At the HSE06 hybrid DFT level, ordered ZnSn$_{0.5}$Si$_{0.5}$Sb$_{0.5}$P$_{1.5}$ (P1, triclinic) shows a density ρ of 4.478 g/cm3, a mean nearest-neighbour distance of 2.367 Å, a unit cell dimension a of 5.687 Å, a b of 5.716 Å, a c of 6.873 Å and an avg. distance from P to its 4 NNs of 2.410 Å.
At the DFT (PBEsol) level, Au3 Cr1 (Pm-3m, cubic) (keeping the CrIr$_{3}$ lattice) shows a DOS within ~0.2 eV of E$_{F}$ of 0.534 states/eV per atom, an avg. Fermi velocity v$_{F}$ of 3.830 10⁵ m/s, a near-E$_{F}$ spin polarization of -11.02 % and a maximum local spin moment of 3.592 μB.
According to HISS+SOC, Ag2Cd2In2TeSe5 (#1) has a volume of 29.0 A^3/atom.
According to HSE06 hybrid DFT, Mg2GeSe4 (Fd-3m) (at 4.5 GPa) has a theoretical bandgap energy of 0.33 eV. Measurements on Mg2GeSe4 (orthorhombic, Pnma) at ambient pressure find a band gap of 2.02 eV (single crystal).
At the HSE06 hybrid DFT level, Ag1 Cu3 (I4/mmm, tetragonal) shows a volume of 13.5 A^3/atom.
At the HSE06 hybrid DFT level, Ca1 Mg1 O2 (R-3m, rhombohedral) (-2.4% biaxial strain parallel to (0001), zero out-of-plane strain) shows a theoretical bandgap energy of 6.04 eV.
At the r2SCAN+rVV10 level, SnAs2Se2Te2 (R3m) shows a ΔH$_{f}$ of -0.08 eV atom⁻¹.
According to Stillinger-Weber (force field), Cd6 Te7 Zn1 (R3m, rhombohedral) has a volume of 33.1 A^3/atom.